Task: estimate the PET-OMat-S (machine-learned potential) result for rhombohedral AgTlSe$_{2}$ (R3m).
Answer: elastic Debye temperature 136.5 K

Q: What does GFN1-xTB (tight binding) give for orthorhombic Ga$_{6}$P$_{5}$As (C222)?
A: The elastic Debye temperature is 358.6 K.

Task: estimate the r²SCAN result for In2AlSb3 (I-4m2).
Answer: elastic Debye temperature 228.0 K

Task: estimate the r²SCAN result for Cu2In2SeS3 (C2).
Answer: elastic Debye temperature 272.7 K

Q: What does PET-OMat-S (machine-learned potential) give for orthorhombic In$_{4}$B$_{4}$As$_{3}$Sb$_{5}$ (Pmm2)?
A: The elastic Debye temperature is 206.9 K.

Q: What does GGA-PBE give for rhombohedral Sn$_{2}$PbSi (R3m)?
A: The elastic Debye temperature is 191.8 K.

Task: estimate the PET-OMAD-S (machine-learned potential) result for monoclinic ordered Sn$_{1.5}$Ge$_{3.5}$C (Cm).
Answer: elastic Debye temperature 293.6 K

Q: What does r²SCAN+rVV10 give for SnGe3 (P-4m2)?
A: The elastic Debye temperature is 311.6 K.

Task: estimate the GGA-PBE result for tetragonal Cd$_{2}$ZnSSe$_{2}$ (I$\bar{4}$m2).
Answer: elastic Debye temperature 218.9 K

Q: What does GGA-PBEsol give for monoclinic ordered Sr$_{0.5}$Ca$_{0.5}$Cd$_{2}$As$_{2}$ (C2/m)?
A: The elastic Debye temperature is 259.6 K.

Task: estimate the GGA-PBEsol result for monoclinic ordered In$_{0.5}$Ga$_{0.5}$Sb (Cm) (chemically ordered, P1) (remark: doubtful).
Answer: elastic Debye temperature 213.7 K

Q: What does EAM (force field) give for 2H-Au?
A: The elastic Debye temperature is 148.9 K.
When Au (Fm-3m) is measured, the Debye temperature is 175 K (Bloch-Grüneisen fit to resistivity).